Simulation summary

| crystal | symmetry | case | functional | density of states within about 0.4 eV of the Fermi level [states/eV per atom] |
|---|---|---|---|---|
| Sc$_3$Ru$_2$Cu | P4/mmm, No. 123 | Ni$_\text{Ru}$, Ni doping level: 12.5% | DFT-r2SCAN | 0.519 |